Simulation summary

Mg6ZnCd3O10 (Pm) by GGA-PBE => mixing enthalpy with respect to R-3m Mg3Zn2O5 and R-3m Mg3Cd2O5 11.69 meV/atom